| compound | symmetry | system | functional | mean distance to the nearest neighbour [Å] | shortest distance from Al to its first shell of neighbours [Å] | longest distance from Al to its first shell of neighbours [Å] |
|---|---|---|---|---|---|---|
| Al12NbTaTi2 | Pmmm | under uniaxial strain of +2% in the [100] direction, other dimensions fixed | r2SCAN | 2.730 | 2.728 | 2.908 |